When a tetragonal SrNbIr(100) slab (No. 129) (6.8 Å film) is calculated with r²SCAN+D3(BJ), the DOS within ~0.2 eV of EF is 1.323 states/eV per atom.
When tetragonal MoIr2Co (No. 139) is calculated with HSE06, the DOS within ~0.2 eV of EF is 0.357 states/eV per atom, the spin polarisation in the vicinity of the Fermi level is -4.95 % and the largest local spin magnetic moment μ_spin is 2.208 Bohr magnetons.
When a tetragonal Hf2NbCN2(110) slab (No. 107) (4.5 Å film) is calculated with PBEsol, the DOS within ~0.2 eV of EF is 0.499 states/eV per atom.
When a (100) surface slab of Hf4TiC5 (about 7 Å thick ({310} on the underlying cubic axes), with B for the outermost C) is calculated with SOGGA, the DOS within ~0.2 eV of EF is 0.243 states/eV per atom.
When tetragonal Zr2NbPd (No. 123) is calculated with r²SCAN+SOC, the DOS within ~0.2 eV of EF is 0.775 states/eV per atom and the ⟨vF⟩ is 3.882 10⁵ m/s.
We ran rVV10 on ScCl (R-3m) and found that its DOS within ~0.2 eV of EF is 1.833 states/eV per atom and its ⟨vF⟩ is 0.905 10⁵ m/s.
We ran PBEsol on monoclinic Nb2Al3 (No. 12) and found that its DOS within ~0.2 eV of EF is 0.480 states/eV per atom.
When a (100) surface slab of Mg4PdAl (about 10 Å thick, with In for the outermost Mg) is calculated with PBEsol, the DOS within ~0.2 eV of EF is 0.399 states/eV per atom.
When orthorhombic AgAlTe2 (No. 31) is calculated with PBEsol, the DOS within ~0.2 eV of EF is 0.030 states/eV per atom.
We ran r2SCAN on a monoclinic Cu2RhSe4(001) slab (No. 10) (11.4 Å film) and found that its DOS within ~0.2 eV of EF is 0.396 states/eV per atom.
When the (110) surface of Ta3In (P4/mmm) (4.8 Å film) is calculated with r2SCAN (remark: doubtful), the DOS within ~0.2 eV of EF is 1.054 states/eV per atom.
We ran r2SCAN on the (001) surface of AgCu3 (Imma) (7.4 Å film) (remark: doubtful) and found that its DOS within ~0.2 eV of EF is 0.366 states/eV per atom.
We ran PBEsol on the (11-20) surface of Ru3Rh3Co (R3m) (6.6 Å film) and found that its DOS within ~0.2 eV of EF is 1.382 states/eV per atom, its spin polarisation in the vicinity of the Fermi level is -5.27 % and its largest local spin magnetic moment μ_spin is 1.946 Bohr magnetons.
When a tetragonal TiIr8(110) slab (No. 139) (23.0 Å film) is calculated with OFR2, the DOS within ~0.2 eV of EF is 1.133 states/eV per atom.
We ran HSE06 on a (110) surface slab of Sc2HfGa (about 9 Å thick (on the ordered crystal's own axes), with In for the outermost Ga) and found that its DOS within ~0.2 eV of EF is 0.840 states/eV per atom.
We ran r2SCAN on an orthorhombic TiRu3Al2(010) slab (No. 65) (12.7 Å film) and found that its DOS within ~0.2 eV of EF is 0.752 states/eV per atom.